We ran r2SCAN+U on Li5Fe3Ga2O10 (space group Pm, no. 6) and found that its enthalpy of formation is -2.06 eV per atom.
When Li2PO2N (space group Cmc2_1, no. 36) is calculated with r2SCAN, the mean atomic volume is 9.5 Å³/atom.